{"formula": "zinc blende GaAs", "case": "arsenic-site antimony, neutral point defects, number density 1·10²⁰ cm⁻³", "xc": "HSE06 (partly with r2SCAN force constants) + T-matrix and Boltzmann transport", "remark": "the same calculation in r2SCAN missed its lab check", "200 K lattice thermal conductivity [W/m·K]": 56.2, "400 K lattice thermal conductivity [W/m·K]": 28.2, "600 K lattice thermal conductivity [W/m·K]": 18.5}
{"formula": "rutile TiO2", "sg": "P42/mnm", "case": "interstitial hydrogen atom, charge 0, spin 1/2, about C1 symmetry, nucleus: Ti with 6 O at 1.91 to 2.00 Å, 3.5 Å from the atom with the most spin", "xc": "PBEsol on HSE06 geometries", "remark": "hardly checked against measurements for such a metal; much of the isotropic part may be the PAW potential's error; the orbital term is left out, and may be large", "⁴⁷Ti isotropic hyperfine coupling constant [MHz]": -1.08}
{"formula": "the aqueous cleavage of the Si-O bond of Si-OH at a corner of the cage Si4O6, whose other corners bear H (a cluster model of SiO2) by H3PO4", "case": "3 further explicit waters, etchant at 1 mol/L, associative path", "xc": "r2SCAN-D4/SMD//B3LYP-D4", "remark": "this method missed its lab check", "activation free energy at 25 °C (largest rise from the reactants or any earlier minimum) [kJ mol⁻¹]": 48.0, "lg(k/s⁻¹) per bond from Eyring theory at 25 °C and c(etchant) = 1 mol/L": 4.4}
{"formula": "initially bare a-HfO2 with 2.5 HBr adsorbed per nm²", "case": "cell area 1.20 nm²", "xc": "r2SCAN+rVV10", "remark": "a rebuilt layer, which a real surface needn't reach; one patch of a glass that a learned potential made", "energy of the highest occupied electronic state in the slab's upper half, with the vacuum level at zero [eV]": -6.82, "E_CBM − E_vac for the slab's top half [eV]": -2.80}
{"formula": "threefold-coordinated Ge site (two Ge neighbors, one O neighbor) with Cl added to its dangling bond near the HfO2/Ge(001) boundary", "case": "distance from interface 2 0.3 Å, within Ge, underside (001) face adjoining HfO2", "xc": "r2SCAN", "remark": "one site in one model; the site was built around H, so may be tight; a lower structure may be missing; not checked against measurements", "E_bind of Cl (isolated-atom reference, positive = stable against loss of the atom), same charge 0 with and without the atom [eV]": 2.39, "energy required to remove Cl as a free atom with E_F at the top of the Ge valence band [eV]": 2.24, "binding energy referenced to a single Cl atom in vacuum (Fermi level midway between the Ge VBM and CBM, positive for exothermic binding) [eV]": 2.11, "energy gained on binding a free chlorine atom when the Fermi level lies at the conduction band minimum of germanium [eV]": 1.98}
{"formula": "amorphous Si3N4 with surface concentrations [F] = 4.3 nm⁻² and [NH] = 4.3 nm⁻²", "case": "etch step (*N)3SiF + H2O(g) → (*N)2SiF(OH) + *NH (H2O breaking the Si-N back bond), Si site with initial bond lengths Si-F 1.58 Å and Si-N 1.73, 1.77, 1.80 Å, breaking the 1.80 Å bond, 1.16 nm² cell", "xc": "rev-vdW-DF2//r2SCAN+rVV10", "remark": "r2SCAN+rVV10 missed its lab check on barriers; a higher saddle may lie on the way; its edge-sharing tetrahedra may be unusually reactive; one patch of a glass that a learned potential made; one site of one small amorphous model; the surface is metastable, as it has a lower form", "energy barrier from the adsorbed reactants to the transition state [eV]": 0.83, "transition-state energy relative to the separated reactants [eV]": 0.25, "backward barrier [eV]": 1.73}
{"formula": "polar orthorhombic (Pca21) ZrO2 with Ti on 6.25% of the cation sites", "case": "(111) film at -3% biaxial strain, one quasi-random Zr30Ti2O64 cell, uniform polarization reversal with the polar and spacer layers swapping roles", "xc": "LDA", "remark": "not checked against measurements", "polarization switching barrier [meV per formula unit]": 23.8, "energy of the switched state referenced to the as-built state, dopants staying on the same sites [meV per formula unit]": 0.0, "switched charge density along c divided by two (P_s) [μC cm⁻²]": 64.4}
{"formula": "amorphous indium gallium zinc oxide with an atomic ratio of In:Ga:Zn = 5:1:3", "case": "O atom (bonded to 2 In and 2 Zn; 3.31 Å from the defect) at an O vacancy holding two H (charge 0; as two H on metals; the missing O was bonded to 2 In and 1 Zn; nearest metals In at 2.1 Å, In at 2.1 Å, Zn at 2.2 Å, In at 3.2 Å and Zn at 3.2 Å)", "xc": "r2SCAN", "remark": "such values missed their lab check; a learned potential made the glass; the sign means little, as η is near 1", "oxygen-17 quadrupolar coupling C_Q [MHz]": 2.21, "EFG tensor asymmetry": 0.96}
{"formula": "the reaction MoO(acac)2(OH)* + H* → MoO(acac)2* + H2O* on Mo(321)", "case": "acac: acetylacetonate", "xc": "harmonic transition-state theory on RPBE//rev-vdW-DF2", "remark": "a lower path, on which other bonds change too, may exist; only an estimate, as no saddle converged", "log10 of the forward rate constant in s⁻¹ at 200 °C, per site at unit coverages": -12.5, "log10 of the forward rate constant in s⁻¹ at 300 °C, per site at unit coverages": -7.8, "log10 of the forward rate constant in s⁻¹ at 400 °C, per site at unit coverages": -4.5, "lg(k_rev/s⁻¹) at 300 °C, site-normalised, unit coverages": 2.2}
{"formula": "TiSi2 deposition by thermal ALD on (111)-oriented, silicon-terminated C54 TiSi2 exposed to Ti(C6H6)2 and then Si3H8 in each cycle", "case": "doses: 10 Pa for 2 s then 100 Pa for 10 s, with 5 s purges", "xc": "a mean-field microkinetic model on rev-vdW-DF2 (worse than guessing on published processes)", "remark": "this model missed its lab check; the model has no sink for the precursor's carbon, so any that stays limits growth; saturation is unsure, as dense layers rebuild the surface; no growth of TiSi2, with solid SiC favoured; that may be false, as this functional puts deposition too far uphill", "net Si growth per cycle at 300 °C [atoms/nm²]": 0.00, "net Ti growth per cycle at 300 °C [atoms/nm²]": 0.00}
{"formula": "α-quartz SiO2", "case": "oxygen-site carbon paired with silicon-site arsenic, charge -1, atom: C with 1 O at 1.44 Å, 1 Si at 1.77 Å and 1 As at 1.79 Å, part of the defect", "xc": "r2SCAN", "net Bader charge on C in the ground state [e]": -0.90}
{"formula": "the reaction hfac* → CF3C(O)CC(CF3)O* + H* on Rh(111)", "case": "hfac: hexafluoroacetylacetonate", "xc": "RPBE//rev-vdW-DF2", "activation energy (E_a) relative to the adsorbed reactant state [eV]": 0.83}